Computed values

| compound | symmetry | case | functional | remark | result |
|---|---|---|---|---|---|
| 3C-carborundum | - | nickel substitutional on silicon, defect density 1e20 cm-3, -1 charge state, 3 unpaired spins, electron-phonon scattering not included | HSE06 (partly with r2SCAN force constants) + T-matrix and Boltzmann transport | the same calculation in r2SCAN missed its lab check on dopants that give free carriers; the defect's scattering is probably a little low; leaves out scattering by the defect's spin or reorientation; from a small supercell, whose images affect the defect strongly | mean defect scattering rate of 2 THz phonons 0.15 ns⁻¹; mean defect scattering rate of 3 THz phonons 1.1 ns⁻¹; mean defect scattering rate of 4 THz phonons 6.1 ns⁻¹; mean defect scattering rate of 6 THz phonons 260 ns⁻¹; mean defect scattering rate of 8 THz phonons 93 ns⁻¹; mean defect scattering rate of 12 THz phonons 79 ns⁻¹ |
| rutile SnO2 | P42/mnm | W on Sn's site, charge +2, no free-carrier scattering, 1e20 defects/cm³ | HSE06 (partly with r2SCAN force constants) + T-matrix and Boltzmann transport | the same calculation in r2SCAN missed its lab check on dopants that give free carriers; the defect's scattering is probably a little low; the change in the bonds probably reaches beyond the atoms calculated | mean defect scattering rate of 1.5 THz phonons 2.0 ns⁻¹; mean defect scattering rate of 2 THz phonons 50 ns⁻¹; mean defect scattering rate of 3 THz phonons 88 ns⁻¹; mean defect scattering rate of 4 THz phonons 75 ns⁻¹; mean defect scattering rate of 6 THz phonons 67 ns⁻¹; mean defect scattering rate of 8 THz phonons 110 ns⁻¹ |
| monoclinic hafnium dioxide | P2<sub>1</sub>/c | beryllium substitutional on hafnium, q = -2, Be relaxed into a vacancy–Be_i-like complex, phonon–electron scattering omitted, n<sub>def</sub> = 1 × 10^20 cm^-3 | HSE06 (partly with r2SCAN force constants) + T-matrix and Boltzmann transport | the same calculation in r2SCAN missed its lab check on dopants that give free carriers; the defect's scattering is probably a little low; the host's anharmonic force constants fit less well than usual | mean defect scattering rate of 1.5 THz phonons 12 ns⁻¹; mean defect scattering rate of 2 THz phonons 37 ns⁻¹; mean defect scattering rate of 3 THz phonons 74 ns⁻¹; mean defect scattering rate of 4 THz phonons 82 ns⁻¹; mean defect scattering rate of 6 THz phonons 100 ns⁻¹; mean defect scattering rate of 8 THz phonons 95 ns⁻¹ |
| cubic indium sesquioxide | - | carbon substitutional on oxygen, q = +4, C relaxed into a vacancy–C_i-like complex, phonon–electron scattering omitted, n<sub>def</sub> = 1 × 10^20 cm^-3 | PBEsol (partly with r2SCAN force constants) + T-matrix and Boltzmann transport | the same calculation in r2SCAN missed its lab check on dopants that give free carriers; the defect's scattering is probably a little low; the change in the bonds probably reaches beyond the atoms calculated; rough, as an atom is too loosely held to be harmonic | mean defect scattering rate of 0.5 THz phonons 0.36 ns⁻¹; mean defect scattering rate of 1 THz phonons 6.0 ns⁻¹; mean defect scattering rate of 1.5 THz phonons 34 ns⁻¹; mean defect scattering rate of 2 THz phonons 120 ns⁻¹; mean defect scattering rate of 3 THz phonons 170 ns⁻¹; mean defect scattering rate of 4 THz phonons 150 ns⁻¹ |
| zinc-blende indium monophosphide | - | rhenium substitutional on indium, neutral charge state, defect density 1×10²⁰ cm⁻³ | r2SCAN + T-matrix and Boltzmann transport | this method missed its lab check | mean defect scattering rate of 0.5 THz phonons 0.025 ns⁻¹; mean defect scattering rate of 1 THz phonons 0.42 ns⁻¹; mean defect scattering rate of 1.5 THz phonons 7.9 ns⁻¹; mean defect scattering rate of 2 THz phonons 36 ns⁻¹; mean defect scattering rate of 3 THz phonons 23 ns⁻¹ |
| α-Al2O3 | R-3c | interstitial N, charge -3, no free-carrier scattering, 1e20 defects/cm³ | HSE06 (partly with r2SCAN force constants) + T-matrix and Boltzmann transport | the same calculation in r2SCAN missed its lab check on dopants that give free carriers; the defect's scattering is probably a little low | mean defect scattering rate of 2 THz phonons 1.2 ns⁻¹; mean defect scattering rate of 3 THz phonons 7.4 ns⁻¹; mean defect scattering rate of 4 THz phonons 44 ns⁻¹; mean defect scattering rate of 6 THz phonons 300 ns⁻¹; mean defect scattering rate of 8 THz phonons 230 ns⁻¹; mean defect scattering rate of 12 THz phonons 270 ns⁻¹ |
| zinc-blende cadmium(II) telluride | - | zinc substitutional on cadmium, neutral charge state, defect density 1×10²⁰ cm⁻³ | r2SCAN + T-matrix and Boltzmann transport | this method missed its lab check; a lower structure may have been missed; this charge state may not be the stable one | mean defect scattering rate of 0.5 THz phonons 0.14 ns⁻¹; mean defect scattering rate of 1 THz phonons 8.8 ns⁻¹; mean defect scattering rate of 1.5 THz phonons 34 ns⁻¹ |
| zinc-blende gallium monoarsenide | F-43m | boron substitutional on arsenic, net charge -2 per defect, number density 1 x 10^20/cm^3, scattering by free charge carriers excluded | HSE06 (partly with r2SCAN force constants) + T-matrix and Boltzmann transport | the same calculation in r2SCAN missed its lab check on dopants that give free carriers; the defect's scattering is probably a little low | mean defect scattering rate of 0.5 THz phonons 0.011 ns⁻¹; mean defect scattering rate of 1 THz phonons 0.19 ns⁻¹; mean defect scattering rate of 1.5 THz phonons 1.1 ns⁻¹; mean defect scattering rate of 2 THz phonons 8.2 ns⁻¹; mean defect scattering rate of 3 THz phonons 61 ns⁻¹; mean defect scattering rate of 4 THz phonons 42 ns⁻¹ |